Crystal, Symmetry, Functional, Total m_s (with SOC) [μB per formula unit]
Cs2TlPu3O12, C2/m, r2SCAN, 4.63